We ran r2SCAN on Be3In2O4 [I-4m2] and found that its total magnetic moment per atom is 0.0 μB per atom.

We ran r2SCAN on La12Ni7 [Im-3] and found that its total magnetic moment per atom is 0.0 μB per atom.

We ran r2SCAN on BCoTa [P-62m] and found that its maximum magnetic moment on an individual atom is 1.14 μB, its J_s is 0.00 T, its absolute DOS spin polarization at E_F is 0.00 % and its magnetic energy difference ΔE = E_other − E_FM (lowest-energy other order) is -50 meV per magnetic atom.

When IrPSb [P21/c] is calculated with HSE06, the calculated min. direct gap is 1.48 eV and the calculated SOC-corrected band gap is 1.39 eV.

When Ca4O7V3 [R-3] (bands: r2scan, kelvin: 600) is calculated with r2SCAN+DMFT on the frontier bands at 600 K, the instantaneous local magnetic moment along one axis from DMFT on the frontier bands is 2.98 μB.

When Ba4IrO8 [C2/m] is calculated with r2SCAN, the calculated band gap is 0.9 eV.

We ran r2SCAN on orthorhombic Ca2Si(011) and found that its surface energy is 0.8 J/m².

When CuNi9O10 [P-1] is calculated with r2SCAN+U+rVV10, the E_form is -1.2 eV/atom.

When Cu5Se3 [I4/mmm] is calculated with r2SCAN+rVV10, the atomic volume is 17 Å³/atom.

We ran r2SCAN+rVV10 on Al10MgN12O46 [C2/m] (spin polarization neglected) and found that its atomic volume is 11 Å³/atom.

We ran r2SCAN on Cs4Bi3O2F15 [Pmm2] and found that its mass density is 3.89 g cm⁻³, its formation energy ΔE_cp relative to the most competing phases is 177 meV/atom and its atomization energy per atom is 3.46 eV/atom.

We ran r2SCAN+U on CdCu3O12Tc4 [Im-3] and found that its net magnetic moment per magnetic atom with unconstrained spin directions is 0.22 μB.

When Ag2MgO2 [P41212] is calculated with PET-MAD, harmonic, on a structure that the potential relaxed and DFT didn't, the wavenumber of the lowest-lying q = 0 optical phonon computed with an ML potential (negative for an unstable mode) is 50 cm-1, the ω_max(Γ) (MLIP, no LO-TO splitting) is 576 cm-1, the minimum phonon frequency over cell-doubling q-points with a machine-learned interatomic potential (negative values denote imaginary frequencies) is 47 cm-1, the frequency of the most unstable phonon mode with a machine-learned interatomic potential (negative, or 0 if all modes are stable) is 0 cm-1, the highest phonon wavenumber calculated with a machine-learning force field is 587 cm-1 and the average vibrational frequency calculated with a machine-learned force field is 275 cm-1.

When Cu3HfO5 [P21] is calculated with r2SCAN, the total magnetic moment per atom is 0.0 μB per atom.

We ran r2SCAN on AlCaGe3 [P-3m1] and found that its total magnetic moment per atom is 0.0 μB per atom.

We ran r2SCAN on Co3Mn(20-21) [P63/mmc] and found that its work function φ is 4.5 eV.